Simulation summary

Formula & System & Functional & Remark & Quadrupole coupling C_Q of ¹⁷O [MHz] & Field-gradient asymmetry η \\
\hline
a-InGaZnO4 obtained at a quenching rate of 270 K ps⁻¹ & O atom (bonded to 1 In, 1 Ga and 1 Zn; 2.72 Å from the defect) at interstitial H (charge +1; as a hydroxyl; nearest metals Zn at 2.5 Å, In at 2.8 Å, In at 2.8 Å, Ga at 3.0 Å and In at 3.1 Å) & r2SCAN & such values missed their lab check; a learned potential made the glass & 4.82 & 0.32 \\